formula & symmetry & case & method & result \\
\hline
hexagonal CaGa₂ & No. 194 & neutral interstitial C atom (Cᵢ), 24-atom cell & DFT-PBE & density of states within about 0.4 eV of the Fermi level 0.314 states/eV per atom \\
tetragonal Zr₂PtZn & No. 99 & Al replacing Zn (Al_Zn), 25% Al & DFT-PBE & density of states within about 0.4 eV of the Fermi level 0.589 states/eV per atom \\
rhombohedral TaMo & No. 166 & - & r2SCAN+rVV10 & density of states within about 0.4 eV of the Fermi level 0.770 states/eV per atom \\
tetragonal PdPb₂ & No. 140 & Ni replacing Pd (Ni_Pd), 1 in 8 & DFT-PBE & density of states within about 0.4 eV of the Fermi level 0.501 states/eV per atom \\
orthorhombic Na₂In₃Sn₃ & No. 47 & - & PBE+D3(BJ) & density of states within about 0.4 eV of the Fermi level 0.472 states/eV per atom \\
tetragonal PbSiGe₂ & No. 115 & Sb replacing Si (Sb_Si), 1 in 8 & DFT-r2SCAN & density of states within about 0.4 eV of the Fermi level 0.148 states/eV per atom \\
monoclinic ordered Sn₀.₂Ge₀.₈ & No. 8 & neutral Sn vacancy (V_Sn), 30-atom cell & DFT-r2SCAN & density of states within about 0.4 eV of the Fermi level 0.221 states/eV per atom \\
tetragonal BaPbZrNbO₆ & No. 139 & - & DFT-PBEsol & density of states within about 0.4 eV of the Fermi level 0.268 states/eV per atom \\
tetragonal W₂CuAl₅ & No. 123 & - & DFT-PBEsol & density of states within about 0.4 eV of the Fermi level 0.163 states/eV per atom \\
CoNiCu2 & P4mm & Ir substituting for Cu (next to 8 Cu and 4 Ni), under -3.6% of biaxial strain in the (001) plane, 1 in 18 & DFT-r2SCAN & density of states within about 0.4 eV of the Fermi level 0.654 states/eV per atom; spin polarisation near the Fermi level -53.64 %; net spin moment of the cell 21.28 μB; largest spin moment on one atom 1.938 μB \\
monoclinic CaTi₂S₄ & No. 10 & - & vdW-DF2 & density of states within about 0.4 eV of the Fermi level 0.732 states/eV per atom \\
BaSrZn2Ge2 & P-6m2 & - & WC & density of states within about 0.4 eV of the Fermi level 0.397 states/eV per atom \\